amorphous gallium-zinc oxide (2:1 Ga:Zn), O atom (bonded to 2 Ga and 1 Zn; 2.75 Å from the defect) at an O vacancy holding two H (charge 0; as two H on metals; the missing O was bonded to 2 Ga and 1 Zn; nearest metals Ga at 1.7 Å, Ga at 1.9 Å, Zn at 2.0 Å, Zn at 3.0 Å and Ga at 3.1 Å) by DFT (r2SCAN) (remark: not checked against measurements; a learned potential made the glass; with the core hole its sign may differ) → O 1s XPS binding energy shift (initial-state approximation) referenced to the mean of all O sites in the defect-free film -0.03 eV, change in the atom's initial-state O 1s binding energy on introducing the defect 0.07 eV
amorphous In-Ga-Zn oxide (In:Ga:Zn = 1:4:1), O atom (bonded to 2 Ga and 1 Zn; 2.62 Å from the defect) at an O vacancy holding two H (charge +2; as one H on metal and a hydroxyl; the missing O was bonded to 3 Ga; nearest metals Ga at 1.5 Å, Zn at 2.9 Å, Ga at 3.0 Å, Ga at 3.0 Å and Ga at 3.0 Å) by DFT (r2SCAN) (remark: not checked against measurements; a learned potential made the glass; includes a lasting rearrangement of the glass; without the cell's charged background, about 0.2 eV higher per unit of positive charge; with the core hole its sign may differ) → O 1s XPS binding energy shift (initial-state approximation) referenced to the mean of all O sites in the defect-free film -0.13 eV, change in the atom's initial-state O 1s binding energy on introducing the defect 0.25 eV
amorphous InGaZnO_x (In/Ga/Zn molar ratio 1/3/6), O atom (bonded to 2 Ga and 2 Zn; 2.83 Å from the defect) at an O vacancy (charge +2; the missing O was bonded to 1 Ga and 2 Zn; nearest metals Zn at 2.3 Å, Zn at 2.4 Å, Zn at 2.9 Å, Ga at 3.0 Å and Ga at 3.1 Å) by DFT (r2SCAN) (remark: not checked against measurements; a learned potential made the glass; includes a lasting rearrangement of the glass; without the cell's charged background, about 0.2 eV higher per unit of positive charge; with the core hole its sign may differ) → O 1s XPS binding energy shift (initial-state approximation) referenced to the mean of all O sites in the defect-free film 0.20 eV, change in the atom's initial-state O 1s binding energy on introducing the defect 0.09 eV
InGaZnO4 in a low-density amorphous state at 4.75 g/cm³, O atom (bonded to 1 In, 1 Ga and 1 Zn; 3.39 Å from the defect) at an O vacancy with one H 4.1 Å away (charge +1; as H on metal; the missing O was bonded to 2 Ga and 1 Zn; the metals nearest to the vacant site are Zn at 2.0 Å, Ga at 2.5 Å, Ga at 3.3 Å, In at 3.6 Å and In at 3.7 Å) by DFT (r2SCAN) (remark: not checked against measurements; a learned potential made the glass; includes a lasting rearrangement of the glass; without the cell's charged background, about 0.2 eV higher per unit of positive charge; with the core hole its sign may differ) → O 1s XPS binding energy shift (initial-state approximation) referenced to the mean of all O sites in the defect-free film -0.21 eV, change in the atom's initial-state O 1s binding energy on introducing the defect -0.36 eV